Computed values

r²SCAN gives SnAu8 (Immm) an elastic modulus c44 of 6.9 GPa, an elastic modulus c55 of 14.8 GPa and an elastic modulus c66 of 13.8 GPa.